When Sc$_{3}$AlAs$_{4}$S$_{16}$ [I$\bar{4}$, tetragonal] is calculated with r2SCAN+D3(BJ)-ATM (remark: doubtful: the cell and its end members may not have kept one structure), the ScAsS$_{4}$–AlAsS$_{4}$ mixing energy (I$\bar{4}$ endmembers as reference) is 4.904 meV/atom.